the Ge<sub>0.4375</sub>Si<sub>0.5625</sub>/Si interface, (001) orientation, at the in-plane lattice constant of Si<sub>0.75</sub>Ge<sub>0.25</sub> was studied in HSE06+SOC, where its conduction-band offset (Si minus Ge0.4375Si0.5625) equals -0.307 eV, its valence-band offset (Ge0.4375Si0.5625 minus Si) equals 0.333 eV, its calculated bandgap of Ge0.4375Si0.5625 equals 0.936 eV and its calculated bandgap of Si equals 0.961 eV.
Within r2SCAN with hybrid band edges, a-Dy<sub>0.7</sub>Ga<sub>0.3</sub>O<sub>1.5</sub> in contact with 4H-SiC (remark: a learned potential made the glass; 4f levels left out) is found to have a valence band offset (VBO, hole barrier) of 2.407 eV.
a crystalline Ta<sub>3</sub>Pb/a-ZrO<sub>2</sub> stack was studied in r2SCAN meta-GGA (remark: a learned potential made the glass; this method failed its lab check), where its WF_eff equals 3.782 eV.
CaBi2 on SiGe(001) was studied in r2SCAN meta-GGA, where its interfacial energy equals 0.21 J/m^2.